Task: estimate the GGA-PBE result for Co3Ti3Ge2Si (P-62m, #189) (+1% (0001) biaxial strain, out-of-plane dimension fixed).
Answer: magnetic moment 0.10 μB per atom

Q: What does GGA-PBEsol give for Ni3MgO4 (R-3m, #166)?
A: The magnetic moment is 0.00 μB per atom.

Q: What does LAK give for Co2Fe2N (P4/mmm, #123)?
A: The magnetic moment is 1.82 μB per atom.

Q: What does PBE+U give for CoCaNa2F7 (Ima2, #46)?
A: The magnetic moment is 0.36 μB per atom.

Q: What does GGA-PBE give for Ru6Ge2Si (P-6, #174) (at the lattice parameters of Pd6Ge2Si)?
A: The magnetic moment is 0.00 μB per atom.

Task: estimate the GGA-PBEsol result for lithium nickelate (P4/mmm, #123) ((110)-plane biaxial strain: +0.75%).
Answer: magnetic moment 0.00 μB per atom

Q: What does GGA-PBE give for Ni8CoFe2Mn (Pmm2, #25) (+2.4% uniaxial deformation along [010], cell otherwise fixed)?
A: The magnetic moment is 1.30 μB per atom.

Q: What does GGA-PBEsol give for Pd3Co3Fe2 (P4mm, #99) (at the lattice parameters of Fe2Co3Ni3)?
A: The magnetic moment is 1.37 μB per atom.

Task: estimate the HSE result for BaMnAsBi (I4/mmm, #139).
Answer: magnetic moment 0.00 μB per atom

Task: estimate the r²SCAN result for Fe4MnTa (P-6m2, #187).
Answer: magnetic moment 1.88 μB per atom

Task: estimate the LDA result for ReTiTe4 (P-6m2, #187) (at p = 2 GPa).
Answer: magnetic moment 0.00 μB per atom

Task: estimate the r²SCAN result for maricite-type sodium manganese(II) phosphate (remark: not the ground state).
Answer: magnetic moment 0.71 μB per atom

Task: estimate the GGA-PBE result for MoLa2N2O2 (P-6m2, #187) (at p = 2.5 GPa).
Answer: magnetic moment 0.15 μB per atom

Q: What does GGA-PBEsol give for AlGaCo6 (P4/mmm, #123) (at p = 1.5 GPa)?
A: The magnetic moment is 0.96 μB per atom.

Task: estimate the GGA-PBEsol result for Ni8PtFe2Mn (Pmm2, #25).
Answer: magnetic moment 1.19 μB per atom

Q: What does GGA-PBE give for VNbCrN3 (P-62m, #189)?
A: The magnetic moment is 0.18 μB per atom.

Task: estimate the r²SCAN+rVV10 result for HNiO2 (C2/m, #12).
Answer: magnetic moment 0.00 μB per atom

Q: What does GGA-PBE give for MnCo2Ge (Fm-3m)?
A: The magnetic moment is 1.25 μB per atom.
When it is measured, the saturation moment per atom is 1.27 μB (magnetisation measurement).

Q: What does r²SCAN give for Mo3CrN4 (C2/m) (at 10 GPa)?
A: The magnetic moment is 0.00 μB per atom.

Q: What does WC give for Ni4CoGd (Cmmm, #65)?
A: The magnetic moment is 1.61 μB per atom.

Q: What does GGA-PBE give for MnCr3Si4 (R3, #146)?
A: The magnetic moment is 0.43 μB per atom.

Q: What does r²SCAN give for FeAu2ScO4 (P-3m1, #164) (remark: not the ground state)?
A: The magnetic moment is 0.63 μB per atom.

Q: What does LDA (VWN) give for 1T-vanadium ditelluride (uniaxial [0001] strain of +3%)?
A: The magnetic moment is 0.00 μB per atom.

Task: estimate the GGA-PBE result for CrLi2O3 (Cc, #9).
Answer: magnetic moment 0.33 μB per atom